[r2SCAN+rVV10] bare Ru(0001), reaction PhCOOH → C7H5O2* + H* (by O-H scission; PhCOOH = benzoic acid), 1.01 nm² cell (remark: not checked against measurements): reaction energy (from the separated reactants to the adsorbed products) = -4.18 eV
[HSE06 on r2SCAN+rVV10 geometries] ZrO2, tetragonal, S.G. P42/nmc, cation sites 12.5% Gd and 12.5% Ta, no applied stress, one SQS realization with cell contents Zr24Gd4Ta4O64 (remark: not checked against measurements; 4f levels left out): highest filled level relative to the polar Pca21 phase's (aligned at the anions) = -0.11 eV, lowest empty level relative to the polar Pca21 phase's (aligned at the anions) = 0.10 eV
[PBEsol on HSE06 geometries] Si-I, point defect Au_Si, charge 0, spin 1/2, about C1 symmetry, nucleus: Si with 3 Si at 2.30 to 2.36 Å and 1 Au at 2.38 Å, 3.95 Å from the atom with the most spin (remark: not the lowest state that a search found; the ground state is unsure; rough, as it's sensitive to the k-mesh; the isotropic part lacks core polarization): isotropic ²⁹Si hyperfine coupling a = 0.78 MHz, axial ²⁹Si hyperfine coupling b (A∥ = a + 2b) = -2.17 MHz
[B2GP-PLYP-D3(BJ)//ωB97X-D3(BJ)] gas-phase dissociation SnMe3(SiH3) → SnMe2(SiH3) + CH3 (remark: not checked against measurements): bond dissociation energy at 0 K = 2.84 eV
[rev-vdW-DF2] C2H2* → CHC* + H* on the Si-terminated Mo3Si(110) surface: C-H distance in the transition state (breaking bond) = 1.64 Å, magnitude of the transition state's imaginary frequency (rigid slab) = 887 cm-1, net Bader charge on the adsorbate in the transition state = -2.02 e, zero-point correction to the forward barrier = -0.15 eV
[r2SCAN+rVV10] SiCl4 on low-cristobalite SiO2(101) with OSiMe3 and OH densities of 2.4 and 2.4 per nm², respectively, molecular adsorption, coverage 0.61 nm⁻² (remark: distant slab atoms move, so it may depend on the cell's size; one of several forms of this termination): deformation energy of the surface = 0.03 eV, deformation energy of the adsorbate = 0.00 eV, interaction energy of the deformed adsorbate and surface = -0.40 eV, nonlocal dispersion term of the adsorption energy = -0.30 eV, zero-point energy change on adsorption = 0.01 eV, highest harmonic wavenumber of the adsorbate = 616 cm-1
[rev-vdW-DF2//r2SCAN+rVV10] HfF4(100) with one added HfF4 unit, reaction Hf(acac)4* → Hf(acac)4(g) at the added Hf atom (originally bonded to 6 F), 1.52 nm² cell (remark: not checked against measurements; a state may be metastable; crowded by its periodic images): desorption energy of the etch product = 2.49 eV
[scalar-relativistic r2SCAN] neutral Sc atom interacting with a neutral Zn atom in vacuum, lowest-lying state found, central collision (b = 0), energy in the centre-of-mass frame (remark: not checked against measurements): distance of closest approach (at 1 eV) = 2.068 Å, distance of closest approach (at 3 eV) = 1.843 Å, distance of closest approach (at 10 eV) = 1.534 Å, distance of closest approach (at 30 eV) = 1.248 Å, distance of closest approach (at 100 eV) = 0.964 Å, distance of closest approach (at 300 eV) = 0.724 Å
[r2SCAN-D4//PBE0-D3(BJ)] gas-phase reaction SiH3(OPh) → SiH3 + OPh (remark: not checked against measurements): bond dissociation enthalpy at 298 K = 356.4 kJ/mol
[ωB97M-V//PBE0-D3(BJ)] gas-phase reaction Ru(EtCp)Me(CO)2 + H2 → Ru(EtCp)H(CO)2 + CH4 (remark: not checked against measurements; oxidative addition wasn't searched): activation enthalpy at 298 K (one step, from separated reactants) = 207.9 kJ/mol, Gibbs energy of activation at 298 K and 1 bar (one step, from separated reactants) = 237 kJ/mol, Gibbs energy of activation at 500 K and 1 bar (one step, from separated reactants) = 260 kJ/mol, Gibbs energy of activation at 700 K and 1 bar (one step, from separated reactants) = 283 kJ/mol
[DFT-r2SCAN] Mo segregated at the Σ5 (310)[001] symmetric tilt grain boundary in fcc Rh, on a Rh site at a distance of 2.9 Å from the grain boundary plane, 1 solute atom per 0.91 nm² of boundary (remark: this method missed its lab check): segregation energy from a substitutional site in bulk Rh (negative if bound) = 0.05 eV
[DFT-PBEsol] θ-TaN in P-6m2, no. 187, point defect C_N (remark: a doubtful electronic state; not checked against measurements): change in formation energy at a hydrostatic volume change of -1.5% = 46 meV, change in formation energy at a hydrostatic volume change of +1.5% = -47 meV, change in formation energy at -2% biaxial strain in the (001) plane = 130 meV, change in formation energy at +2% biaxial strain in the (001) plane = -129 meV, change in formation energy at -1% strain under uniaxial stress along [100] = 26 meV, change in formation energy at +1% strain under uniaxial stress along [100] = -20 meV
[PBE0-D3(BJ)] gaseous HfCp2(OMe)2: shortest Hf-C distance (centre to ligand) = 2.526 Å, longest Hf-C distance (centre to ligand) = 2.547 Å, Hf-O distance (centre to ligand) = 1.953 Å, intrinsic atomic orbital charge on the central Hf = 1.44 e, Bader charge on the central Hf = 2.43 e
[DD-PBE0] oxygen vacancy (V_O) in amorphous indium zinc oxide with In:Zn = 1:3, N = 153 atoms, sample 2 (remark: a learned potential made the glass; not checked against measurements): long-range migration barrier from the deepest site (charge +2) = 1.55 eV
[HISS] β-Si3N4, point defect Fe_i, net spin moment: 3 μB for charge +1, 2 μB for charge 0 (remark: such values missed their lab check): relaxation energy (charge +1, from the geometry of charge 0) = 0.57 eV, Huang Rhys factor (charge +1, from the geometry of charge 0) = 6.2, effective phonon energy (charge +1, along the +1/0 configuration coordinate) = 79 meV, relaxation energy (charge 0, from the geometry of charge +1) = 0.55 eV, Huang Rhys factor (charge 0, from the geometry of charge +1) = 6.0, effective phonon energy (charge 0, along the +1/0 configuration coordinate) = 76 meV
[transition-state theory on r2SCAN+rVV10] amorphous organosilicate dielectric (SiCOH) averaging 0.67 methyl groups per silicon atom (simulated as Si27C18O45H54), reaction Si-O + HCl → Si-Cl + H-O of one molecule with one Si-O bond, for one 1.65 Å Si–O bond selected for low transition-state energy, attacked Si coordinated by 3 O and 1 C, leaving O by 2 Si, Si–O–Si angle 127° (remark: not checked against measurements; the glass is a bond-switching model; may be several orders of magnitude too high; rough, as the saddle's unstable mode wasn't resolved; no tunnelling or back reaction): log10 of the rate constant in s⁻¹ (once the molecule is beside the bond, 25 °C) = -5.4, log10 of the rate per bond in s⁻¹ (in equilibrium with the gas at 1 bar, 25 °C) = -9.2